First-principles data

formula	symmetry	functional	volume [Å³/atom]
chalcopyrite InGaP2	I-42d	r2SCAN+D3(BJ)	23
Ag2CdSiSTe3	Cm	PET-OMAD-S (machine-learned potential)	28